DFT (PBE) run on In2Si2O7 in C2/m finished: ΔHf = -2.22 eV/atom
r²SCAN+U+rVV10 run on CsCrCl₃ in C2/c finished: D_calc = 3.53 g/cm^3, decomposition energy (negative if stable) = -31 meV per atom
r2SCAN meta-GGA run on NaCuZnF₆ in R-3 finished: atomic volume = 11.9 Å³ per atom
r2SCAN meta-GGA run on RbPdAuCl₄ in Imma finished: calculated energy gap = 0.23 eV
DFT (PBE) run on Hf₄Ni₇Sn₆ in Im-3m finished: ΔHf = -0.31 eV/atom
r²SCAN+rVV10 run on β-KBiP₂Se₆ finished: net magnetization = 0.00 μ_B/atom
r2SCAN meta-GGA run on KLiBe₂As₂ in P6₃/mmc finished: ΔHf = -0.54 eV/atom
r²SCAN+U run on Cs₅CuNi₂O₈ in Immm finished: maximum local moment m_max = 1.91 μ_B, volume magnetization μ0M = 0.00 T, lowest energy among non-FM spin configurations, referenced to FM = -25 meV per magnetic atom
r2SCAN meta-GGA run on CeAu₄Bi in F-43m (remark: the magnetic order is undecided) finished: maximum local moment m_max = 1.08 μ_B, volume magnetization μ0M = 0.00 T, magnitude of the spin polarization at the Fermi level = 0.0 %, lowest energy among non-FM spin configurations, referenced to FM = -2 meV per magnetic atom
r²SCAN+rVV10 run on Hg2ThF6 in Ibam finished: atomic volume = 16.8 Å³ per atom
r²SCAN+U run on FeVO₃ in R32 finished: calculated lowest direct bandgap = 0.52 eV
DFT (PBE) run on K2NiF4-type Sr₂HfO₄ finished: net magnetization = 0.00 μ_B/atom